First-principles data

Q: What does r2SCAN-L give for orthorhombic MoMnIrNi [#47] (remark: doubtful: it includes the strain energy of another functional's geometry)?
A: The formation energy is -0.17 eV/atom.

Q: What does r²SCAN give for triclinic NaAgHgGeSSe<sub>3</sub> [#1]?
A: The formation energy is -0.48 eV/atom.